HSE06 gives Sr<sub>2</sub>IrAuIn<sub>4</sub> [Amm2] a density of states within about 0.4 eV of the Fermi energy of 0.393 states/eV per atom.
HSE06 predicts that a neutral N monovacancy in Mg<sub>2</sub>Zr<sub>4</sub>CN [P-3m1] (calculated in a cell of 32 atoms) has a density of states within about 0.4 eV of the Fermi energy of 0.464 states/eV per atom.
GAM gives As at the P position (next to 4 Cu and 3 Zr) in Zr<sub>2</sub>Cu<sub>2</sub>P<sub>3</sub> [P-1] (1 out of 12) a density of states within about 0.4 eV of the Fermi energy of 0.379 states/eV per atom.
r2SCAN gives Fe_Mo (site 2 of 2) in ZrMo2ReS8 [Pmm2, no. 25] (1 of 4 replaced) a density of states within about 0.4 eV of the Fermi energy of 0.338 states/eV per atom.
mBEEF predicts that a neutral S monovacancy (site 1 of 8) in a sheet of PtSnNb<sub>2</sub>S<sub>8</sub> (calculated in a cell of 36 atoms) has a density of states within about 0.4 eV of the Fermi energy of 0.297 states/eV per atom.
LDA predicts that Ni3Pd3C2 [C2] has a density of states within about 0.4 eV of the Fermi energy of 0.522 states/eV per atom.
LDA gives a neutral Pt monovacancy (12-fold site) in Pt<sub>5</sub>InBi [P4/mmm] (calculated in a cell of 28 atoms) a density of states within about 0.4 eV of the Fermi energy of 0.433 states/eV per atom.
AM05 gives Zn at the Al position in MgLa<sub>2</sub>Al [P4/mmm] (1 out of 8) a density of states within about 0.4 eV of the Fermi energy of 0.870 states/eV per atom.
LDA gives a neutral Ca interstitial in Ca<sub>2</sub>Ag<sub>5</sub>Zn<sub>2</sub> [P4/mmm] (calculated in a cell of 36 atoms) a density of states within about 0.4 eV of the Fermi energy of 0.401 states/eV per atom.
r2SCAN predicts that Zr substituting for La in LaY2AlC [P2/m] (1 in 6) has a density of states within about 0.4 eV of the Fermi energy of 0.384 states/eV per atom.
HSE06 predicts that Ir at the Co position in V<sub>6</sub>RhCo [Pm-3] (1 out of 4) has a density of states within about 0.4 eV of the Fermi energy of 0.529 states/eV per atom.
TM gives a neutral Hf monovacancy (14-fold site) in Hf<sub>6</sub>FeGe<sub>2</sub> [P31m] (calculated in a cell of 27 atoms) a density of states within about 0.4 eV of the Fermi energy of 0.878 states/eV per atom.